Q: What does DFT (r2SCAN) give for the rearranged defect that replaces one Al with O in Al₃Ni in Pnma, No. 62?
A: The O offset from the closest perfect-lattice Al site is 1.54 Å.